α-GeTe [R3m], (11-20) surface, ending in half a plane of GeTe over GeTe by r²SCAN+rVV10 -> directionally averaged tensile surface stress 0.2 N/m
Sr4Nb2O9 [P63/m, No. 176], F_O, Wyckoff position 6h (0.45, 0.04, 0.25), at the chemical potential limit most favourable to the defect by r²SCAN with HSE06 band edges -> formation energy at the VBM for charge state +1 -2.98 eV, formation energy at the VBM for charge state 0 1.22 eV, formation energy at the VBM for charge state -1 5.83 eV
O3-type NaTiS2, (0001)-oriented surface, terminated by half a layer of Na over S by r2SCAN -> outward relaxation of surface Na atoms relative to the slab center -0.33 Å
La5Si3 [I4/mcm, No. 140], (101)-oriented surface, terminated by La over La and Si and, on the other side, terminated by La over Si and La by r2SCAN -> avg. surface energy γ_s 0.92 J/m2, tensile surface stress averaged over both faces and all in-plane directions 0.6 N/m
Hf12ZrN7 [R-3], neutral Zr vacancy, Zr-rich by r2SCAN -> formation energy before geometry optimization 4.69 eV, net moment change 0.0 Bohr magnetons
Hf2ZrAl [P4/mmm, No. 123], (101)-oriented surface, terminated by HfAl over HfZr by r2SCAN -> workfunction 3.67 eV
Sr2CaWO6 [P21/c, No. 14], (001)-oriented surface, terminated by O over 2 Sr, from the bulk band edges by r2SCAN -> electron affinity 1.24 eV
TbPt4In [F-43m], (110) surface, ending in TbPt2In over 2 Pt by r2SCAN -> workfunction 3.81 eV
brannerite-type MgV2O6, O_i, in the growth regime where the defect forms most readily by r²SCAN with HSE06 band edges -> formation energy at the VBM for charge state +4 -0.57 eV, formation energy at the VBM for charge state +3 -0.83 eV, formation energy at the VBM for charge state +1 1.20 eV, formation energy at the VBM for charge state 0 2.69 eV, formation energy at the VBM for charge state -1 6.02 eV, formation energy at the VBM for charge state -2 8.47 eV
Mg6NiO8 [Fm-3m], (100) surface, ending in Mg2NiO4 over O, from the bulk band edges by r²SCAN+U -> electron affinity 4.26 eV
high-temperature La2WO6, Ni_W, site 4b, x/a = 0.17, y/b = 0.73, z/c = 0.99 by r²SCAN with HSE06 band edges (remark: further charges may be stable) -> charge-state transition level (2−/3−) referenced to the VBM 2.68 eV, charge-state transition level (2−/3−) under the CBM 1.66 eV, charge-state transition level (3−/4−) referenced to the VBM 3.23 eV, charge-state transition level (3−/4−) under the CBM 1.11 eV
Cu2ZnSiSe2S2 [C2, No. 5], Al_Zn, in the growth regime where the defect forms most readily by r²SCAN with HSE06 band edges (remark: further charges may be stable) -> defect formation energy with E_F halfway between the VBM and CBM 0.94 eV
TiCuGe [Pnma, No. 62], dilute As dopant by r2SCAN (remark: it replaces Ge; with a chemical potential of -0.27 eV for the replaced atom) -> impurity solution energy relative to its pure element -0.59 eV
21R-SiC [R3m, No. 160], C_i by HSE06 -> charge-state transition level (2+/+) referenced to the VBM 0.73 eV, charge-state transition level (2+/+) under the CBM 2.01 eV, charge-state transition level (+/0) referenced to the VBM 1.57 eV, charge-state transition level (+/0) under the CBM 1.16 eV
CdBeS2 [Pmc21], (110) surface, ending in CdBeS over S, from the bulk band edges by r2SCAN -> electron affinity 3.27 eV
CaH2P2O7 [C2/c], S on O's site, site 4e at 0 0.53 0.25, in the growth that favours it most by r²SCAN with HSE06 band edges (remark: further charges may be stable) -> formation energy at the VBM for charge state +2 -0.23 eV, formation energy at the VBM for charge state +1 0.20 eV, formation energy at the VBM for charge state 0 1.50 eV
MnSc2Se4 [Fd-3m, No. 227], (111)-oriented surface, terminated by half a layer of Sc over Mn, from the bulk band edges by HSE06 -> VBM depth below vacuum 5.55 eV
CaGa [Cmcm, No. 63], (001)-oriented surface, terminated by CaGa over CaGa by r2SCAN -> workfunction 3.39 eV
NaZnP [P4/nmm, No. 129], P_Zn, in the growth regime where the defect forms most readily by r²SCAN with HSE06 band edges (remark: further charges may be stable) -> formation energy at the VBM for charge state -3 5.79 eV
DyCu4Ag [F-43m], (100) surface, ending in half a plane of Cu over Ag by r2SCAN -> workfunction 4.16 eV
BaHf2O5 [C2/m, No. 12], Hf_i by r²SCAN with HSE06 band edges (remark: further charges may be stable) -> ZPL (h⁺ capture at q = +3) 4.05 eV, d_FC (hole capture, initial charge state +3) 1.31 eV, avg. phonon energy (h⁺ capture at q = +3) 62 meV, S (Huang–Rhys, lower bound) for h⁺ capture at q = +3 21.3, classical barrier for nonradiative hole capture in charge state +3 1.43 eV, peak emission energy E_em for hole capture at charge +3 (if radiative) 2.74 eV
Ti0.75Zr0.25 [P63/mmc, No. 194], randomly substituted solid solution by r2SCAN -> ⟨d_NN(Ti–Ti)⟩ 2.96 Å, average Ti–Zr nearest-neighbor distance 3.02 Å, ⟨d_NN(Zr–Zr)⟩ 3.11 Å
Ca6FeN5 [P63/mcm], (10-12) surface, ending in Ca over N, Ca, N, Ca and Fe, from the bulk band edges by HSE06 -> electron affinity 0.96 eV
BaMgO2 [Cmcm, No. 63], Va_Ba, in the growth regime where the defect forms most readily by r²SCAN with HSE06 band edges (remark: further charges may be stable) -> formation energy at the VBM for charge state +2 4.62 eV, formation energy at the VBM for charge state 0 4.20 eV, formation energy at the VBM for charge state -1 4.27 eV, formation energy at the VBM for charge state -2 5.48 eV